{"formula": "H interstitial in an amorphous In-Zn mixed oxide (In:Zn = 1:2 by moles of metal)", "case": "structure 7, 156 atoms per cell", "xc": "HISS + transition-state theory with r2SCAN prefactors", "remark": "a learned potential made the glass; the activation energy is too high, to judge by measurements; a lower path may be missing", "activation energy of the defect's diffusivity (charge +1, 100 to 400 °C) [eV]": 1.35, "log10 of the diffusivity's Arrhenius prefactor in cm²/s (charge +1, 100 to 400 °C)": -0.5}
{"formula": "oxygen vacancy in amorphous InGaZnO4 (cooling rate 3 K/ps)", "case": "structure 3, 168 atoms per cell", "xc": "r2SCAN + transition-state theory", "remark": "a learned potential made the glass; not checked against measurements", "activation energy of the defect's diffusivity (charge +2, 100 to 400 °C) [eV]": 1.18, "log10 of the diffusivity's Arrhenius prefactor in cm²/s (charge +2, 100 to 400 °C)": -1.8}
{"formula": "an O vacancy in amorphous In-Ga-Zn oxide (In:Ga:Zn = 2:1:1)", "case": "171-atom sample no. 8", "xc": "HSE06 + transition-state theory with r2SCAN prefactors", "remark": "a learned potential made the glass; not checked against measurements", "activation energy of the defect's diffusivity (charge +2, 100 to 400 °C) [eV]": 1.58, "log10 of the diffusivity's Arrhenius prefactor in cm²/s (charge +2, 100 to 400 °C)": -2.2}
{"formula": "H at an interstitial site in a-Ga2O3", "case": "averaged over samples", "xc": "DD-PBE0 + transition-state theory with r2SCAN prefactors", "remark": "a learned potential made the glass; the activation energy is too high, to judge by measurements", "activation energy of the defect's diffusivity (charge +1, 100 to 400 °C) [eV]": 1.35}
{"formula": "H_i in a-In-Ga-Zn-O (In:Ga:Zn = 2:1:3)", "case": "structure 7, 162 atoms per cell", "xc": "HSE06 (relaxed in HSE06) + transition-state theory with r2SCAN prefactors", "remark": "a learned potential made the glass; the activation energy is too high, to judge by measurements", "activation energy of the defect's diffusivity (charge +1, 100 to 400 °C) [eV]": 1.24, "log10 of the diffusivity's Arrhenius prefactor in cm²/s (charge +1, 100 to 400 °C)": -1.4}
{"formula": "V_O defect in amorphous In-Ga-Zn oxide, In/Ga/Zn = 3/2/1", "case": "structure 1, 174 atoms per cell", "xc": "HSE06 + transition-state theory with r2SCAN prefactors", "remark": "a learned potential made the glass; not checked against measurements", "activation energy of the defect's diffusivity (charge +2, 100 to 400 °C) [eV]": 1.50, "log10 of the diffusivity's Arrhenius prefactor in cm²/s (charge +2, 100 to 400 °C)": -0.2}
{"formula": "interstitial H in amorphous In-Ga oxide (In:Ga = 1:2)", "case": "180-atom sample no. 4", "xc": "DD-PBE0 + transition-state theory with r2SCAN prefactors", "remark": "a learned potential made the glass; the activation energy is too high, to judge by measurements", "activation energy of the defect's diffusivity (charge +1, 100 to 400 °C) [eV]": 1.53, "log10 of the diffusivity's Arrhenius prefactor in cm²/s (charge +1, 100 to 400 °C)": -1.8}
{"formula": "O-site vacancy in 1:2 Ga:Zn amorphous oxide (cation atomic ratio)", "case": "structure 1, 156 atoms per cell", "xc": "HISS + transition-state theory with r2SCAN prefactors", "remark": "a learned potential made the glass; not checked against measurements", "activation energy of the defect's diffusivity (charge +2, 100 to 400 °C) [eV]": 1.65, "log10 of the diffusivity's Arrhenius prefactor in cm²/s (charge +2, 100 to 400 °C)": -0.7}
{"formula": "O-site vacancy in 3:1 In:Ga amorphous oxide (cation atomic ratio)", "case": "structure 2, 180 atoms per cell", "xc": "HISS + transition-state theory with r2SCAN prefactors", "remark": "a learned potential made the glass; not checked against measurements; the highest saddle's energy is only estimated", "activation energy of the defect's diffusivity (charge +2, 100 to 400 °C) [eV]": 2.07, "log10 of the diffusivity's Arrhenius prefactor in cm²/s (charge +2, 100 to 400 °C)": 0.1}
{"formula": "H interstitial in an amorphous In-Zn mixed oxide (In:Zn = 2:1 by moles of metal)", "case": "structure 7, 168 atoms per cell", "xc": "DD-PBE0 + transition-state theory with r2SCAN prefactors", "remark": "a learned potential made the glass; the activation energy is too high, to judge by measurements", "activation energy of the defect's diffusivity (charge +1, 100 to 400 °C) [eV]": 1.21, "log10 of the diffusivity's Arrhenius prefactor in cm²/s (charge +1, 100 to 400 °C)": -1.8}
{"formula": "O-site vacancy in 1:1 In:Zn amorphous oxide (cation atomic ratio)", "case": "structure 4, 162 atoms per cell", "xc": "r2SCAN + transition-state theory", "remark": "a learned potential made the glass; not checked against measurements", "activation energy of the defect's diffusivity (charge +2, 100 to 400 °C) [eV]": 1.30, "log10 of the diffusivity's Arrhenius prefactor in cm²/s (charge +2, 100 to 400 °C)": -1.4}
{"formula": "interstitial H in amorphous In-Ga-Zn oxide (In:Ga:Zn = 2:3:1)", "case": "174-atom sample no. 6", "xc": "DD-PBE0 + transition-state theory with r2SCAN prefactors", "remark": "a learned potential made the glass; the activation energy is too high, to judge by measurements", "activation energy of the defect's diffusivity (charge +1, 100 to 400 °C) [eV]": 1.34, "log10 of the diffusivity's Arrhenius prefactor in cm²/s (charge +1, 100 to 400 °C)": -2.3}
{"formula": "H interstitial in an amorphous Ga-Zn mixed oxide (Ga:Zn = 1:5 by moles of metal)", "case": "averaged over samples", "xc": "r2SCAN + transition-state theory", "remark": "a learned potential made the glass; the activation energy is too high, to judge by measurements", "activation energy of the defect's diffusivity (charge +1, 100 to 400 °C) [eV]": 1.16}
{"formula": "interstitial H in amorphous In-Ga-Zn oxide (In:Ga:Zn = 2:1:2)", "case": "161-atom sample no. 1", "xc": "DD-PBE0 + transition-state theory with r2SCAN prefactors", "remark": "a learned potential made the glass; the activation energy is too high, to judge by measurements", "activation energy of the defect's diffusivity (charge +1, 100 to 400 °C) [eV]": 1.14, "log10 of the diffusivity's Arrhenius prefactor in cm²/s (charge +1, 100 to 400 °C)": -0.8}
{"formula": "V_O defect in amorphous In-Ga-Zn oxide, In/Ga/Zn = 3/1/1", "case": "structure 4, 168 atoms per cell", "xc": "HISS + transition-state theory with r2SCAN prefactors", "remark": "a learned potential made the glass; not checked against measurements; the highest saddle's energy is only estimated", "activation energy of the defect's diffusivity (charge +2, 100 to 400 °C) [eV]": 1.18, "log10 of the diffusivity's Arrhenius prefactor in cm²/s (charge +2, 100 to 400 °C)": -1.4}
{"formula": "an O vacancy in amorphous Ga-Zn oxide (Ga:Zn = 5:1)", "case": "174-atom sample no. 6", "xc": "HSE06 + transition-state theory with r2SCAN prefactors", "remark": "a learned potential made the glass; not checked against measurements", "activation energy of the defect's diffusivity (charge +2, 100 to 400 °C) [eV]": 1.94, "log10 of the diffusivity's Arrhenius prefactor in cm²/s (charge +2, 100 to 400 °C)": 0.0}